Simulation summary

BaCuSbSe3 (space group P21/m), (010) surface, 4.1 Å film by DFT-PBEsol → surface energy γ 0.4 J m-2